{"formula": "perovskite polymorph of CaTiO₃", "case": "(001)-oriented film under -2% biaxial strain, space group Pm, pseudocubic axes with a ≤ b", "xc": "r²SCAN+rVV10", "remark": "not checked against measurements", "cell length a [Å]": 3.733, "b [Å]": 3.733, "lattice parameter c [Å]": 3.886, "V/f.u. [Å³]": 54.14, "mean bridging-anion bond angle between neighbouring octahedra [deg]": 153.2, "maximum deviation of the cell angles from 90° [deg]": 0.9}